Calculations on a stack of two GeBi2Se4 monolayers with r2SCAN+rVV10 (remark: this method failed a lab check: work of separation) yield a work of adhesion (W_ad) of 0.303 J/m2.
With r2SCAN+rVV10, we obtain for SrHfO3 (001) [Pnma] covered by LaGaO3 (100) [Pnma] an ideal work of separation (W_sep) of 3.18 J/m2, a shortest interfacial contact distance of 1.94 Å and a dipole-induced potential shift at the interface of 0.12 eV.
Calculations on ZrO2 (100) [Pca21] covered by C (100) [Fd-3m] with r2SCAN+rVV10 yield an ideal work of separation (W_sep) of 2.82 J/m2, a shortest interfacial contact distance of 1.43 Å and a dipole-induced potential shift at the interface of 1.55 eV.
Calculations on KTbS2 (10-14) [R-3m] covered by Ti6Ge5 (011) [Ibam] with r2SCAN+rVV10 (remark: this method failed a lab check: work of separation) yield an ideal work of separation (W_sep) of 1.16 J/m2.
With r2SCAN+rVV10, we obtain for TiAl (101) on Pt2Si (101) (ThH2 type) (remark: this method failed its lab check) a separation work of 3.53 J/m2, a min(W_sep, 2γ_metal) of 3.53 J/m2 and a contact angle of 44 °.
Calculations on Ag (001) on LiAlO2 (100) (γ-LiAlO2 type) with r2SCAN+rVV10 (remark: this method failed a lab check: a work of adhesion's change between two substrates) yield a separation work of 0.51 J/m2, a min(W_sep, 2γ_metal) of 0.51 J/m2 and a contact angle of 127 °.
Calculations on Pnma GeSe(001) on Fm-3m KCl(110) with r2SCAN+rVV10 yield an ideal work of separation (W_sep) of 0.18 J/m2, a shortest interfacial contact distance of 2.80 Å and a dipole-induced potential shift at the interface of 0.81 eV.
With r2SCAN+rVV10, we obtain for BaO (100) [Fm-3m] covered by ZnSe (100) [F-43m] an ideal work of separation (W_sep) of 1.11 J/m2, a shortest interfacial contact distance of 1.94 Å and a dipole-induced potential shift at the interface of 2.61 eV.
Calculations on SnO2 (110) [P42/mnm] covered by LaOCl (001) [P4/nmm] with r2SCAN+rVV10 yield an ideal work of separation (W_sep) of 0.55 J/m2, a shortest interfacial contact distance of 2.63 Å and a dipole-induced potential shift at the interface of -0.77 eV.
Calculations on YOF (0001) [R-3m] covered by Ir2P (111) [Fm-3m] with r2SCAN+rVV10 (remark: this method failed a lab check: work of separation) yield an ideal work of separation (W_sep) of 0.54 J/m2.
Calculations on P-4m2 InGaP2(112) [zincblende (110)] on Ia-3 La2O3(110) with r2SCAN+rVV10 yield an ideal work of separation (W_sep) of 1.38 J/m2, a shortest interfacial contact distance of 1.90 Å and a dipole-induced potential shift at the interface of 2.96 eV.
Calculations on KNiF3 (100) [Pm-3m] covered by NdS (100) [Fm-3m] with r2SCAN+rVV10 (remark: this method failed a lab check: work of separation) yield an ideal work of separation (W_sep) of 1.63 J/m2.